1. 4H-GeC in P6_3mc: GW (G₀W₀@PBEsol) calculated energy gap 2.90 eV
2. SnWS2Se2 in P2/m: rev-vdW-DF2 average of the 6 shortest interatomic distances from the W site 2.468 Å
3. TiSi2O6 in C2, -3.6% uniaxial strain along [010]: PBEsol (remark: doubtful) effective mass of electrons 5.99 m_0
4. Bi2RuFeO6 in C2/m: r2SCAN cell parameter a 5.913 Å, b-axis lattice constant 5.437 Å, lattice parameter c 7.899 Å, volumetric mass density 8.774 g/cm³, ⟨d_NN⟩ 2.029 Å, conventional unit cell angle β 90.84 degrees
5. Bi2GaTlO6 in P-6m2: SevenNet-0+D3(BJ) (machine-learned potential) atomic volume 15.0 Å³/atom
6. WTeO6 in R-3, +3% biaxial strain in the (0001) plane, other dimensions held: PBE (remark: without LO-TO splitting) highest-frequency Γ mode without LO–TO splitting 920 cm-1
7. δ-WN in P-6m2, on the lattice of WC: PET-OMat-S (machine-learned potential) (remark: without LO-TO splitting) highest-frequency Γ mode without LO–TO splitting 371 cm-1
8. AuO2 in Cmcm: r2SCAN mean density of states in a window of roughly ±0.2 eV centred on E_F 0.745 states/eV per atom
9. HgCdS2 in P3m1: PBEsol B_0 61 GPa
10. Sn3Si3C4Ge2 in P3m1, -1% uniaxial strain along [1-100]: rev-vdW-DF2 cell parameter a 3.332 Å, lattice parameter c 20.76 Å, volumetric mass density 5.238 g/cm³, ⟨d_NN⟩ 2.080 Å, minimum distance from C to its nearest neighbors 1.791 Å, maximum first-shell C–neighbour separation r_max 2.094 Å
11. In4S3Se3 in P2/m: PBE0@PBE (remark: doubtful: the step to a band edge, which was taken from another method's bands, may not hold here) calculated energy gap 1.35 eV
12. Fe4CdB4Pb in Cmmm, at 16 GPa: PET-OMat-S (machine-learned potential) atomic volume 10.1 Å³/atom
13. WVS4 in P-6m2, -0.5% uniaxial strain along [1-100]: PBE+D3(BJ) average Poisson strain 0.084 %
14. CdMg5O6 in P3m1, at 8 GPa: PBE cell parameter a 3.280 Å, lattice parameter c 15.61 Å, volumetric mass density 3.767 g/cm³, ⟨d_NN⟩ 1.968 Å, average of the 4 shortest interatomic distances from the Mg site 1.963 Å
15. Ti2CSn MAX phase in P6_3/mmc: PET-OMAD-S (machine-learned potential) ΔH_f -0.83 eV per atom
16. cubic double perovskite Ba2ZnWO6, -2.4% uniaxial strain along [110]: WC E_strain 4.867 meV atom⁻¹, uniaxial stress σ (positive in tension) -4.861 GPa
17. NaLiIr2O4 in P2/m: MACE-MPA-0 (machine-learned potential) atomic volume 10.9 Å³/atom
18. Ba2Mn2VF12 in P-1: PBE+U maximum site-projected spin moment 4.630 μ_B
19. Ba2SbTaO6 in P4/mmm: PBE atomic volume 15.5 Å³/atom
20. Ba4TiV2O10 in I4/mmm: PBE+U ΔH_f -3.10 eV per atom
21. RuFeNiAl in F-43m: MACE-MPA-0 (machine-learned potential) B_0 197 GPa
22. Ti2HfVSi8 in C222: PBE atomic volume 14.4 Å³/atom
23. TiF2Br2 in Cmmm: PBE+D3(BJ) (remark: doubtful) effective mass of electrons 1.49 m_0
24. L12 NbCo3 in Pm-3m, -2% biaxial strain in the (001) plane: PET-OMAD-S (machine-learned potential) atomic volume 11.3 Å³/atom
25. CsLiCaF4 in P4/mmm: PBE ΔH_f -3.04 eV per atom
26. Al6AsP2Sb3 in Cm, +1.6% uniaxial strain along [001], other dimensions held: PBE ⟨d_NN⟩ 2.498 Å, minimum distance from P to its nearest neighbors 2.417 Å, maximum first-shell P–neighbour separation r_max 2.490 Å
27. Li2NbBiSe6 in R-3, at 3 GPa: PBEsol atomic volume 20.8 Å³/atom
28. VSn2S6, 2D sheet: PBEsol (remark: doubtful) cell parameter a 3.480 Å, b-axis lattice constant 18.84 Å, ⟨d_NN⟩ 2.435 Å, geometric thickness (center to center of the outermost atoms) 3.042 Å, minimum distance from S to its nearest neighbors 2.330 Å, maximum first-shell S–neighbour separation r_max 2.611 Å
29. FeNi2Pt in Pmmm: r2SCAN+rVV10 ΔH_f -0.14 eV per atom
30. BaCa2F6 in P-3m1, +1.6% biaxial strain in the (0001) plane: r2SCAN calculated smallest direct gap 7.357 eV
31. CoAl2Cu in P-6m2: PET-OMat-S (machine-learned potential) (remark: without LO-TO splitting) highest-frequency Γ mode without LO–TO splitting 343 cm-1
32. VO in R-3m, +0.5% uniaxial strain along [0001]: PBE+U calculated energy gap 1.83 eV